DFT results

bare TiN(100), reaction HfCl4 → HfCl3* + Cl* at a full inhibitor layer of ethanol (bound by EtOH → C2H5O* + ½ H2; 6.7 per nm²), less one molecule per cell,, 1.78 nm² cell / r2SCAN+rVV10 / Bader atomic charge of the Ti atom taking part in the reaction, at the transition state 1.90 e / Bader atomic charge of the N atom taking part in the reaction, at the transition state -1.79 e / Bader atomic charge of the Hf atom taking part in the reaction, at the transition state 2.54 e / Bader atomic charge of the Cl atom taking part in the reaction, at the transition state -0.71 e